First-principles data

Task: estimate the HSE06 on r2SCAN geometries result for an O atom (bonded to 1 In and 2 Ga; to 1 In and 3 Ga without the defect; 3.11 Å from the defect) at interstitial H (charge +1; as a hydroxyl; nearest metals In at 2.4 Å, In at 2.6 Å, Ga at 2.7 Å, In at 3.1 Å and In at 3.3 Å) in amorphous In-Ga-Zn oxide (In:Ga:Zn = 2:2:1) (remark: such values missed their lab check; a learned potential made the glass; includes a lasting rearrangement of the glass).
Answer: oxygen-17 quadrupolar coupling C_Q 4.66 MHz

Q: What does PBEsol + Boltzmann transport with a constant relaxation time give for YRh3Si2 (Imma) (r2SCAN structure, axes c < a < b) (remark: the same calculation in r2SCAN missed its lab check on Hall coefficients for a constant mean free path; a component's sign depends on the scattering that is assumed; so anisotropic that a polycrystal's value can lie far from the mean)?
A: The low-field ordinary Hall constant at 295 K for a field applied along the a direction (positive if hole-like) is 11.1 ×10⁻¹⁰ m³/C, the ordinary Hall coefficient R0 at 295 K in a weak field parallel to b (negative for electron-like carriers) is 23.9 ×10⁻¹⁰ m³/C, the ordinary Hall coefficient R0 in the low-field limit (T = 295 K, H ∥ c, negative for electrons) is 29.8 ×10⁻¹⁰ m³/C and the orientationally averaged weak-field ordinary Hall coefficient at 295 K is 21.6 ×10⁻¹⁰ m³/C.

Q: What does RPBE//rev-vdW-DF2 give for SiIOC(CH3)(CHC(CH3)(O))(ads) → SiOC(CH3)(CHC(CH3)(O))(ads) + I(ads) on CoSi2(111) (Si-terminated)?
A: The activation energy (Ea) relative to the adsorbed reactant state is 0.65 eV.

Task: estimate the ωB97M-V/SMD//B3LYP-D4 result for Si(GeH3)F2–GeH3 + H2O (aqueous Si–Ge cleavage, SiGe cluster model) (3 further explicit waters, in pure water, associative path) (remark: this method missed its lab check).
Answer: Gibbs energy change ΔG for forming the prereaction complex from the separated reactants at 25 °C 19.7 kJ/mol, relative Gibbs free energy of TS1 (Si-O bond forming and 2 H transfers, 25 °C, separated reactants set to zero) 53.4 kJ/mol, free-energy difference at 25 °C (first intermediate, an adduct, minus separated reactants) 29.8 kJ/mol, G(TS2) − G(separated reactants) for the Si–Ge bond-breaking step at 25 °C 62.0 kJ/mol, relative free energy of the bond-cleaved second intermediate bearing a new group on its center (25 °C, sum of isolated reactants set to zero) 44.7 kJ/mol and G(product complex) − G(separated reactants) at 25 °C -88.9 kJ/mol

Task: estimate the PBEsol (partly with r2SCAN force constants) + T-matrix and Boltzmann transport result for B_N in wurtzite AlN (P63mc) (charge -2, no free-carrier scattering, 1e20 defects/cm³, 300 K, relaxation-time approximation) (remark: the same calculation in r2SCAN missed its lab check on dopants that give free carriers; the defect's scattering is probably a little low; the change in the bonds probably reaches beyond the atoms calculated).
Answer: frequency up to which the spectral thermal conductivity integrates to 50% of κ_lat 4.2 THz and phonon mean-free-path threshold below which 50% of heat conduction occurs 210 nm

Q: What does HISS give for a vacancy of Hf in monoclinic HfO2 (P21/c) (net spin 0 μB at charge -2 and 1 μB at charge -3, in a metastable form at charge -3) (remark: one charge is never the lowest (negative U); a lower electronic state was found; one vibration describes it poorly; such values missed their lab check)?
A: The Huang–Rhys factor in charge state -2, starting from the geometry of charge state -3 is 39, the effective harmonic phonon energy of the q = -2 potential energy curve in the -2/-3 configuration coordinate diagram is 99 meV, the Huang–Rhys factor in charge state -3, starting from the geometry of charge state -2 is 130 and the effective harmonic phonon energy of the q = -3 potential energy curve in the -2/-3 configuration coordinate diagram is 32 meV.

Q: What does transition-state theory on r2SCAN+rVV10 give for the reaction Ru(EtCp)(dmpd) → Ru(dmpd)* + EtCp* (Ru(EtCp)(dmpd) = (2,4-dimethylpentadienyl)(ethylcyclopentadienyl)ruthenium) on bare (111) face of copper (0.88 nm² cell, gas at 10 Pa) (remark: this method missed its lab check on sticking probabilities; crowded by its periodic images; the product can fall back, so it assumes a further step that takes 1 s; the saddle covers only part of the step; with estimated vibrations)?
A: The common logarithm of the net per-site reaction rate in s⁻¹ at 150 °C, competition from other reactions ignored is -3.1, the common logarithm of the net per-site reaction rate in s⁻¹ at 250 °C, competition from other reactions ignored is -5.0, the common logarithm of the net per-site reaction rate in s⁻¹ at 350 °C, competition from other reactions ignored is -6.5 and the common logarithm of the net per-site reaction rate in s⁻¹ at 450 °C, competition from other reactions ignored is -7.6.

Task: estimate the LDA result for monoclinic (P21/c) ZrO2 with Y on 6.25% of the cation sites, Sc on 6.25% of the cation sites and compensating vacancies on 3.12% of the O sites (stress-free, one quasi-random Zr28Y2Sc2O62 cell).
Answer: mean static relative permittivity at constant strain 18.7, minimum principal static dielectric constant (clamped, constant strain) 16.3, intermediate principal low-frequency dielectric constant at constant strain, ionic plus electronic 19.1 and largest principal low-frequency dielectric constant, clamped (fixed strain) 20.9